{"formula": "zinc-blende gallium(III) arsenide", "case": "Sn_{Ga}-V_{Ga} associate, charge -1, spin 1/2, about C1 symmetry, nucleus: As with 4 Ga at 2.45 to 2.48 Å, 4.07 Å from the atom with the most spin, the lower in isotropic coupling's size of 2 such", "xc": "PBEsol on HSE06 geometries", "remark": "probably depends on the cell's size; sensitive to the k-mesh; rough, as it's sensitive to the k-mesh", "eQV_zz/h at the ⁷⁵As nucleus [MHz]": 7.93}